Computed values

According to HSE06 on r2SCAN geometries, a Zn atom (bonded to 4 O; 3.41 Å from the defect) at an O vacancy holding one H (charge -1; as H on metal; the missing O was bonded to 2 In, 1 Ga and 1 Zn; nearest metals Ga at 1.7 Å, Zn at 2.6 Å, In at 2.6 Å, In at 3.0 Å and Zn at 3.4 Å) in amorphous InGaZnO4 with a low mass density of 4.75 g cm⁻³ (remark: such values missed their lab check; a learned potential made the glass; it may ionize in a larger cell; metals trap two of the electrons, and in HSE06 such forms are almost never as stable as charge +1; includes a lasting rearrangement of the glass) has a ⁶⁷Zn quadrupole coupling C_Q (eQV_zz/h) of 19.5 MHz.